Task: estimate the SCAN result for a phosphorus-on-oxygen substitution (site 1 of 2) in Mg$_{2}$GeO$_{4}$ (P-3m1, trigonal) (1 of 16 replaced).
Answer: total magnetic moment per cell 1 μ_B and maximum spin magnetic moment on a single atom 0.320 μ_B